InGaPAs [Cm] by PET-MAD-S 1.6 (machine-learned potential) -> formation energy -0.41 eV/atom
scandium orthoniobate (ScNbO4) [P-4m2] by BLYP -> volume 11.2 Å³/atom
VIn3O6 [R3] by r2SCAN+rVV10 -> net magnetic moment 0.20 μB/atom
TiNbCu6 [Pmm2] by PET-OMAD-S (machine-learned potential) -> shear modulus (Hill average) 60.96 GPa, Young's modulus (Hill average) 161.7 GPa, Poisson's ratio (Hill average) 0.327, longitudinal speed of sound in a polycrystal 5.266 km/s, transverse speed of sound in a polycrystal 2.672 km/s, elastic Debye temperature 382.3 K